First-principles data

ordered Cd0.75Zn0.25Te (No. 215) / G₀W₀@r²SCAN, before the exciton / one-shot GW bandgap before subtracting the exciton binding energy: 1.89 eV
Nd3Sc2Ga3O12 (Ia-3d) / DFT-r2SCAN / Eb (hydrogenic donor): 43.99 meV / effective donor Bohr radius aD: 11.6 Å / effective static dielectric constant seen by a point charge: 14.0
MgBeF4 (No. 63) / DFT-PBEsol / calculated electronic band gap: 7.1 eV
Bi6NbO8Cl7 (No. 11) / r²SCAN+D4 / cell volume per atom: 19 Å³/atom